Computed values

YSc4Ag5 in P4/mmm, tetragonal by r2SCAN → states at the Fermi level per eV per atom of its element (Y 4d) 0.85, states at the Fermi level per eV per atom of its element (Sc 3d) 0.88, states at the Fermi level per eV per atom of its element (Ag 4d) 0.060
Fe3F8·2H2O in P-1, triclinic by r2SCAN+U → field gradient Vzz (O) -15.2 ×10²¹ V/m², field gradient's asymmetry (O) 0.65, quadrupole coupling size (O) 9.43 MHz, highest NQR line (O) 2.64 MHz
TaWTe4 in Pmn21, orthorhombic by r2SCAN+rVV10 → permittivity at 633 nm (ε1) 7.9, permittivity at 633 nm (ε2) 10
Na2CuMgCl5 in Cmc21, orthorhombic by HSE06 → computed band gap 3.82 eV
BaSrAuZn in Amm2, orthorhombic by r2SCAN → states at the Fermi level per eV per atom of its element (Ba 5d) 1.09, states at the Fermi level per eV per atom of its element (Sr 4d) 0.61, states at the Fermi level per eV per atom of its element (Au 5d) 0.042, states at the Fermi level per eV per atom of its element (Zn 3d) 0.006
VPN3 in Amm2, orthorhombic by r2SCAN → colour CIELAB (L*) 60, colour CIELAB (a*) 0.00, colour CIELAB (b*) 1, colour CIELAB (C*) 1
Na3AgSn2O6 in C2/m by r2SCAN → nearest neighbours (Sn–O) 2.10 Å, nearest neighbours (Na–O) 2.25 Å, nearest neighbours (Ag–O) 2.45 Å
ScGe3 in Pm-3m, cubic by r2SCAN → colour CIELAB (L*) 89, colour CIELAB (a*) 2, colour CIELAB (b*) 2, colour CIELAB (C*) 3
CrFeCoGe in Imm2, orthorhombic by r2SCAN → log moment slope with log volume 1.71, hydrostatic bulk modulus 168 GPa
Ti2Pd9Te in P4/mmm, tetragonal by r2SCAN → states at the Fermi level per eV per atom of its element (Ti 3d) 0.62, states at the Fermi level per eV per atom of its element (Pd 4d) 0.30, states at the Fermi level per eV per atom of its element (Te 5s) 0.025, states at the Fermi level per eV per atom of its element (Te 5p) 1.22
Rh3AuB in R-3m, rhombohedral by r2SCAN → mean Bader basin volume (Rh) 14.4 Å³, mean Bader basin volume (Au) 17.9 Å³, mean Bader basin volume (B) 6.3 Å³
ordered Hg0.75Zn0.25Se in I-42m, tetragonal by HSE06 → computed least direct gap 0.39 eV, computed band gap with spin-orbit coupling 0.27 eV, computed least direct gap with spin-orbit coupling 0.27 eV
CsPuHCl6 in P1, triclinic by r2SCAN+rVV10 → site moments (Pu) 3.81 μB
TaMn4Zn in F-43m by r2SCAN → bulk modulus 124 GPa
Ru5IrGa6 in Immm, orthorhombic by r2SCAN → resistivity times mean free path along worst axis 7.97 ×10⁻¹⁶ Ω m²
BaCuPuS3 in Cmcm, orthorhombic by r2SCAN → electrons per atom (filled shells, Ba 5p) 6.0, band centre from the valence band top (filled shells, Ba 5p) -13.76 eV, electrons per atom (filled shells, Cu 3d) 9.7, band centre from the valence band top (filled shells, Cu 3d) -2.69 eV, electrons per atom (filled shells, Pu 6d) 2.2, electrons per atom (filled shells, Pu 5f) 5.4